Calculated properties

Sc7Rh2Se2 (Imm2) by r²SCAN => density of states within about 0.4 eV of the Fermi energy 0.730 states/eV per atom
tetragonal Fe1 Pd6 Y1 (P4/mmm, tetragonal), Sr-for-Y substitution (Sr_Y), sublattice concentration 1/4 by PBEsol => density of states within about 0.4 eV of the Fermi energy 0.765 states/eV per atom, spin polarization near EF -13.87 %, total spin magnetic moment of the cell 16.79 Bohr magnetons, max. atomic spin moment ms 3.359 Bohr magnetons